Calculated properties

Task: estimate the MACE-MPA-0 (machine-learned potential) result for the IrCaO3 (0001) surface (R-3, no. 148) (9.7 Å thick film).
Answer: surface energy σ 0.6 J m⁻²

Task: estimate the DFT (PBEsol) result for a neutral Ni vacancy (site 2 of 4) in Ni9Zn2Sb (P4/mmm) (48-atom cell).
Answer: DOS within ~0.4 eV of EF 1.098 states/eV per atom, spin polarization near the Fermi level -27.24 %, total spin moment per cell 8.647 μ_B and largest local spin magnetic moment μ_spin 0.490 μ_B

Task: estimate the DFT (PBEsol) result for a neutral missing tellurium atom in Ti2Te (I4/mmm, no. 139) (27-atom simulation cell, Ti-rich chemical potentials).
Answer: energy of formation 2.4 eV

Q: What does HSE06 hybrid DFT give for the Al4AsSb3 (11-20) surface (P3m1, no. 156) (8.5 Å thick film)?
A: The electron affinity is 3.6 eV.

Task: estimate the r2SCAN meta-GGA result for a neutral yttrium-on-palladium antisite defect (next to 3 Tl and 6 Y) in TlPdY (P31m, no. 157) (27-atom supercell).
Answer: average outward relaxation of the first-neighbor shell around the defect 0.160 Å and maximum host-atom displacement Δr_max 0.424 Å

Q: What does DFT-LDA give for a cadmium substitutional on zinc (site 3 of 4) in Zn6SSe5 (Pmm2, no. 25) (1 of 24 replaced) (remark: doubtful: it includes the strain energy of another functional's geometry)?
A: The substitution energy is 0.5 eV.

Task: estimate the r2SCAN meta-GGA result for the AgAuSr (11-20) surface (P-6m2, no. 187) (4.7 Å thick film).
Answer: vacuum work function 3.9 eV

Task: estimate the HISS result for AsTe2 (P-3m1).
Answer: calculated Eg 0.0 eV

Q: What does DFT-LDA give for a sheet of HPbOI (C2/m) (1 layer)?
A: The electron affinity is 3.4 eV.

Task: estimate the HSE06 hybrid DFT result for a neutral indium-on-yttrium antisite defect (14-fold site) in In2FeY6 (P-62m, no. 189) (27-atom host supercell, chemical potentials taken from the elemental phases) (remark: doubtful: it includes the strain energy of another functional's geometry).
Answer: energy of formation -0.4 eV

Task: estimate the HSE06 hybrid DFT result for La6AlCrO2 (Fm-3m).
Answer: calculated Eg 0.0 eV

Task: estimate the DFT (PBEsol) result for a potassium substitutional on cesium in InCaCsBr6 (P312, no. 149) (1 of 6 replaced).
Answer: calculated largest eigenvalue gap in the neighborhood of the Fermi level 2.857 eV and calculated gap between the highest occupied and lowest unoccupied levels 2.857 eV